Computed values

* rhombohedral HfSc2MgO6 in No. 146: PBEsol stiffness matrix element C33 245.8 GPa, stiffness matrix element C44 80.16 GPa, Poisson's ratio (Voigt–Reuss–Hill average) 0.297, longitudinal acoustic velocity (polycrystalline average) 7.032 km s⁻¹, aggregate shear-wave velocity V_S 3.781 km s⁻¹, Debye temperature Θ_D from the average sound velocity 557.3 K
* rhombohedral In2ZnGeO6 in No. 148: PBEsol stiffness matrix element C33 207.7 GPa, stiffness matrix element C44 54.65 GPa, Poisson's ratio (Voigt–Reuss–Hill average) 0.305, longitudinal acoustic velocity (polycrystalline average) 5.807 km s⁻¹, aggregate shear-wave velocity V_S 3.075 km s⁻¹, Debye temperature Θ_D from the average sound velocity 458.6 K
* rhombohedral SnIn2CdO6 in No. 148: r2SCAN stiffness matrix element C33 201.2 GPa, stiffness matrix element C44 50.52 GPa, Poisson's ratio (Voigt–Reuss–Hill average) 0.312, longitudinal acoustic velocity (polycrystalline average) 5.700 km s⁻¹, aggregate shear-wave velocity V_S 2.980 km s⁻¹, Debye temperature Θ_D from the average sound velocity 417.1 K
* rhombohedral Mg2PH in No. 166: PBEsol stiffness matrix element C33 100.4 GPa, stiffness matrix element C44 11.34 GPa, Poisson's ratio (Voigt–Reuss–Hill average) 0.295, longitudinal acoustic velocity (polycrystalline average) 6.841 km s⁻¹, aggregate shear-wave velocity V_S 3.691 km s⁻¹, Debye temperature Θ_D from the average sound velocity 449.5 K
* hexagonal Hf4N2AsSb in No. 187: PBEsol stiffness matrix element C33 302.2 GPa, stiffness matrix element C44 139.0 GPa, Poisson's ratio (Voigt–Reuss–Hill average) 0.301, longitudinal acoustic velocity (polycrystalline average) 4.832 km s⁻¹, aggregate shear-wave velocity V_S 2.577 km s⁻¹, Debye temperature Θ_D from the average sound velocity 342.5 K
* rhombohedral HfCdN2 in No. 166: LDA stiffness matrix element C33 315.8 GPa, stiffness matrix element C44 33.40 GPa, Poisson's ratio (Voigt–Reuss–Hill average) 0.336
* tetragonal ZnLi2GeTe4 in No. 121: PBEsol stiffness matrix element C33 39.62 GPa, stiffness matrix element C44 8.54 GPa, Poisson's ratio (Voigt–Reuss–Hill average) 0.344, longitudinal acoustic velocity (polycrystalline average) 3.077 km s⁻¹, aggregate shear-wave velocity V_S 1.500 km s⁻¹, Debye temperature Θ_D from the average sound velocity 163.9 K
* tetragonal GaAu2CdBa in No. 119: PBEsol stiffness matrix element C33 85.07 GPa, stiffness matrix element C44 22.11 GPa, ħω_p (directional average) 4.874 eV, in-plane Drude plasma frequency 5.343 eV, ħω_p,c 3.764 eV, ρ_0λ averaged over transport directions 14.49 10⁻¹⁶ Ω m²
* trigonal OsNb2 in No. 164: PBEsol stiffness matrix element C33 392.1 GPa, stiffness matrix element C44 130.8 GPa, Poisson's ratio (Voigt–Reuss–Hill average) 0.306, longitudinal acoustic velocity (polycrystalline average) 5.646 km s⁻¹, aggregate shear-wave velocity V_S 2.986 km s⁻¹, Debye temperature Θ_D from the average sound velocity 393.2 K
* trigonal Ga2Ni2YMg in No. 164: PBEsol stiffness matrix element C33 125.8 GPa, stiffness matrix element C44 38.87 GPa, ħω_p (directional average) 5.492 eV, in-plane Drude plasma frequency 5.915 eV, ħω_p,c 4.530 eV, ρ_0λ averaged over transport directions 9.757 10⁻¹⁶ Ω m²
* hexagonal Au2Ta in No. 194: PBEsol stiffness matrix element C33 336.9 GPa, stiffness matrix element C44 33.94 GPa, Poisson's ratio (Voigt–Reuss–Hill average) 0.390, longitudinal acoustic velocity (polycrystalline average) 3.863 km s⁻¹, aggregate shear-wave velocity V_S 1.641 km s⁻¹, Debye temperature Θ_D from the average sound velocity 213.8 K
* rhombohedral Ba2BN2Cl in No. 166: PBEsol stiffness matrix element C33 56.38 GPa, stiffness matrix element C44 6.85 GPa, Poisson's ratio (Voigt–Reuss–Hill average) 0.380, longitudinal acoustic velocity (polycrystalline average) 3.825 km s⁻¹, aggregate shear-wave velocity V_S 1.682 km s⁻¹, Debye temperature Θ_D from the average sound velocity 197.2 K
* tetragonal W5NbTa4 in No. 123: PBEsol stiffness matrix element C33 386.6 GPa, stiffness matrix element C44 73.84 GPa, Poisson's ratio (Voigt–Reuss–Hill average) 0.360, longitudinal acoustic velocity (polycrystalline average) 4.596 km s⁻¹, aggregate shear-wave velocity V_S 2.151 km s⁻¹, Debye temperature Θ_D from the average sound velocity 283.3 K
* rhombohedral Li2KP in No. 160: PBEsol stiffness matrix element C33 47.68 GPa, stiffness matrix element C44 2.71 GPa, Poisson's ratio (Voigt–Reuss–Hill average) 0.273
* hexagonal MoTaN2 in No. 174: PBEsol stiffness matrix element C33 658.3 GPa, stiffness matrix element C44 135.0 GPa, Poisson's ratio (Voigt–Reuss–Hill average) 0.327, longitudinal acoustic velocity (polycrystalline average) 6.517 km s⁻¹, aggregate shear-wave velocity V_S 3.303 km s⁻¹, Debye temperature Θ_D from the average sound velocity 496.4 K
* YCo2NiB in P4/mmm: HSE06 (remark: doubtful: a missing or small moment may come from starting with too little spin, or none) stiffness matrix element C33 357.4 GPa, stiffness matrix element C44 53.52 GPa
* BaRu2C2 in I4/mmm: HSE06 stiffness matrix element C33 146.6 GPa, stiffness matrix element C44 23.11 GPa, Poisson's ratio (Voigt–Reuss–Hill average) 0.277, longitudinal acoustic velocity (polycrystalline average) 5.140 km s⁻¹, aggregate shear-wave velocity V_S 2.854 km s⁻¹, Debye temperature Θ_D from the average sound velocity 373.5 K
* Hf3IrAl3Si2 in P-62m: PBEsol stiffness matrix element C33 255.0 GPa, stiffness matrix element C44 97.54 GPa, Poisson's ratio (Voigt–Reuss–Hill average) 0.311, longitudinal acoustic velocity (polycrystalline average) 4.988 km s⁻¹, aggregate shear-wave velocity V_S 2.614 km s⁻¹, Debye temperature Θ_D from the average sound velocity 343.5 K
* tetragonal RuVMo4 in No. 123: PBEsol stiffness matrix element C33 420.6 GPa, stiffness matrix element C44 96.97 GPa, ħω_p (directional average) 4.473 eV, in-plane Drude plasma frequency 4.854 eV, ħω_p,c 3.591 eV, ρ_0λ averaged over transport directions 9.867 10⁻¹⁶ Ω m²
* hexagonal Pt2Ir3La in No. 191: HSE06 stiffness matrix element C33 448.4 GPa, stiffness matrix element C44 115.1 GPa, Poisson's ratio (Voigt–Reuss–Hill average) 0.304, longitudinal acoustic velocity (polycrystalline average) 4.639 km s⁻¹, aggregate shear-wave velocity V_S 2.462 km s⁻¹, Debye temperature Θ_D from the average sound velocity 313.4 K
* tetragonal Al2MgSe4 in No. 121: PBEsol stiffness matrix element C33 47.97 GPa, stiffness matrix element C44 20.17 GPa, Poisson's ratio (Voigt–Reuss–Hill average) 0.298, longitudinal acoustic velocity (polycrystalline average) 4.068 km s⁻¹, aggregate shear-wave velocity V_S 2.180 km s⁻¹, Debye temperature Θ_D from the average sound velocity 248.8 K
* tetragonal AlGaZr in No. 129: PBEsol stiffness matrix element C33 232.6 GPa, stiffness matrix element C44 39.66 GPa, ħω_p (directional average) 3.673 eV, in-plane Drude plasma frequency 3.486 eV, ħω_p,c 4.021 eV, ρ_0λ averaged over transport directions 17.36 10⁻¹⁶ Ω m²
* tetragonal PtYMgGe2 in No. 119: r2SCAN stiffness matrix element C33 190.6 GPa, stiffness matrix element C44 63.90 GPa, Poisson's ratio (Voigt–Reuss–Hill average) 0.276, longitudinal acoustic velocity (polycrystalline average) 4.752 km s⁻¹, aggregate shear-wave velocity V_S 2.643 km s⁻¹, Debye temperature Θ_D from the average sound velocity 330.4 K
* hexagonal Ti4PN2S in No. 187: PBEsol stiffness matrix element C33 380.6 GPa, stiffness matrix element C44 177.2 GPa, Poisson's ratio (Voigt–Reuss–Hill average) 0.227, longitudinal acoustic velocity (polycrystalline average) 8.879 km s⁻¹, aggregate shear-wave velocity V_S 5.280 km s⁻¹, Debye temperature Θ_D from the average sound velocity 764.7 K